Computed values

At the DFT-r2SCAN level, Au2SiS3 (space group P-1) shows a bulk elastic modulus of 8 GPa.
At the DFT-r2SCAN level, a (10-11) slab of Al2TeO6 (space group P321) (remark: may be polar) shows a surface formation energy of 1.36 J/m².
According to DFT-PBEsol, UHf3C4 (space group Cmmm) has a volumetric mass density of 13.21 g/cm3, an energy relative to the most stable decomposition products of 23 meV/atom and a N(E_F) of 0.60 per eV per atom.
According to DFT-r2SCAN, SiB12C2 (space group Cm) has a formation energy per atom of -0.07 eV per atom.
At the r2SCAN+U+rVV10 level, Cs2Ni5Al2O6(AsO4)2 (space group P-1) (remark: the magnetic order is undecided) shows a maximum magnetic moment on an individual atom of 1.69 Bohr magnetons, a μ_0M of 0.21 T and a magnetic energy difference ΔE = E_other − E_FM (lowest-energy other order) of -29 meV per magnetic atom.
At the DFT-HSE06 level, Gd2Th2UO10 (space group R-3m) shows a calculated minimum direct band gap of 3.11 eV.
At the r2SCAN+rVV10 level, an interstitial silver atom in Li8Cd4InSn2SbTe16 (space group Pm) (remark: with one Li atom pushed out of its site) shows an effective volume of one added silver atom of 7.3 Å³.
According to r2SCAN (on a learned potential's structures, which DFT didn't relax again where its forces were small, with any size correction from that potential's own relaxations), SiC (carborundum) (space group Pmc2_1) (ion: Cu, by: interstitial, directions: 3) has a migration energy E_m for 3D diffusion of Cu_i of 3.38 eV.